Calculated properties

At the r2SCAN level, Sc2PtGa8 (space group P4/mmm) shows a field gradient Vzz (Pt) of 5.40 ×10²¹ V/m² and a field gradient's asymmetry (Pt) of 0.00.